| Crystal | Symmetry | Theory | Energy of formation [eV/atom] | experiment |
|---|---|---|---|---|
| orthorhombic CaCl2 | Pnnm | r2SCAN meta-GGA | -2.7 | formation enthalpy -795.4 kJ/mol (298 K) |
| SrRuN | P4_2/mmc, #131 | DFT (PBEsol) | -0.3 | - |
| BiScO2 | P-3, #147 | r2SCAN+rVV10 | -2.6 | - |
| TiFeCoSn | F-43m, #216 | r2SCAN meta-GGA | -0.2 | - |
| SrNi5 | P6/mmm, #191 | r2SCAN meta-GGA | 0.0 | - |
| ScGeO2(BO3) | Cc, #9 | r2SCAN meta-GGA | -2.6 | - |
| Cr2SiBi | P-1, #2 | r2SCAN+rVV10 | -0.1 | - |
| CaY2O4 | I-42d, #122 | r2SCAN meta-GGA | -3.6 | - |
| MgZnGa2AlAs3S2 | R3m, #160 | HSE06 hybrid DFT | -0.8 | - |
| Co6ZnAl | P4/mmm, #123 | r2SCAN meta-GGA | -0.1 | - |
| CoVO3 | P-1, #2 | r2SCAN+U | -2.0 | - |
| ZrP2 | Pnma, #62 | r2SCAN+rVV10 | -1.1 | - |
| Mg2IrO4 | Imma | r2SCAN meta-GGA | -2.0 | - |
| monoclinic NaMnO2 | - | r2SCAN+U | -2.0 | - |
| Ta3N2 | Pmn2_1, #31 | r2SCAN meta-GGA | -1.1 | - |
| MgBe2H6 | P2_1, #4 | r2SCAN meta-GGA | -0.1 | - |